DFT results

| compound | symmetry | system | method | computed band gap [eV] | measured |
|---|---|---|---|---|---|
| (010) orthorhombic Ga5PAs3Sb surface | Imm2, No. 44 | 4.0 Å film | r²SCAN | 1.26 | - |
| (110) tetragonal BaY4In5 surface | P4/mmm, No. 123 | 10.7 Å film | r²SCAN | 0.00 | - |
| (110) tetragonal Rh3CoGa4 surface | P4/mmm, No. 123 | 6.3 Å film | HSE | 0.00 | - |
| Ti2IrGe2 | P4/mnc | (100) surface, 9.6 Å film | HSE03 | 0.00 | - |
| Y3Ni2CuAl3 | - | (10-10) film, about 12 Å thick (on the ordered crystal's own axes), with Sc for the outermost Y | HSE | 0.00 | - |
| BaIr2Sn2 | - | (010) film, about 12 Å thick (on the ordered crystal's own axes) | GGA-PBEsol | 0.00 | - |
| (100) tetragonal SrMnIrP2 surface | I-4m2, No. 119 | 7.9 Å film | r²SCAN | 0.00 | - |
| monoclinic La2Pd2Au3 | C2/m, No. 12 | - | r²SCAN | 0.00 | - |
| (100) monoclinic AuAsO3 surface | C2/m, No. 12 | 4.8 Å film | DFT-LDA | 1.09 | - |
| (010) orthorhombic CdSnHg2Se4 surface | Pmn21, No. 31 | 15.0 Å film | HSE12s | 1.49 | - |
| monoclinic ordered SbSe0.5S1.5 | Cm, No. 8 | - | DSH | 1.67 | - |
| (110) tetragonal Ir8Ni surface | I4/mmm, No. 139 | 11.4 Å film | N12 | 0.00 | - |
| (010) monoclinic CuP4 surface | P21/c, No. 14 | 9.7 Å film | WC | 0.00 | - |
| (11-20) rhombohedral FeCo3 surface | R-3m, No. 166 | 7.4 Å film | HISS | 0.00 | - |
| Sn2SiTe2SeS | Cm | - | B3LYP | 1.53 | - |
| (100) monoclinic SnTaO3 surface | C2, No. 5 | 10.3 Å film | GGA-PBEsol | 0.77 | - |
| stannite Cu2HgGeS4 | I-42m | - | HSE | 1.10 | Cu2HgGeS4 (high-temperature orthorhombic, Pmn21): band gap = 1.6 eV |
| (110) cubic RuPtP surface | F-43m, No. 216 | 3.9 Å film | PBEsol+DMFT | 0.00 | - |
| MgCN2 | I-42d | - | r²SCAN | 4.64 | - |
| (110) cubic Mn2IrSi surface | F-43m, No. 216 | 6.1 Å film | HSE | 0.00 | - |
| (110) cubic Cs2NaCrF6 surface | Fm-3m, No. 225 | 6.1 Å film | HSE | 5.01 | - |
| monoclinic AsNO | Cc, No. 9 | - | HSE | 4.11 | - |
| MnIr5 | - | (010) film, about 11 Å thick, with Rh for the outermost Ir | vdW-DF-cx | 0.00 | - |
| tetragonal LaFeSn3 | I4mm, No. 107 | - | HSE | 0.00 | - |
| (100) orthorhombic MgZn2S3 surface | Cmc21, No. 36 | 5.8 Å film | PBEsol+U | 3.16 | - |
| (100) monoclinic Sr2PtZn surface | P21/m, No. 11 | 17.3 Å film | HSE | 0.00 | - |
| Pb2SnS2Te | P-3m1 | (10-10) surface, 14.8 Å film | SCAN+rVV10 | 1.09 | - |
| ScNb2B4 | Immm | (010) surface, 8.4 Å film | HSE | 0.00 | - |
| Hf3RuPd2 | P4/mmm | (110) surface, 6.8 Å film | HSE | 0.00 | - |
| (311) cubic ScRh3 surface | Pm-3m, No. 221 | 7.0 Å film | HISS | 0.00 | - |
| hexagonal Ca9TeSe2C9 | P-62m, No. 189 | - | HSE | 1.84 | - |
| (11-20) rhombohedral MgZr3Rh4 surface | R-3m, No. 166 | 11.4 Å film | GGA-PBEsol | 0.00 | - |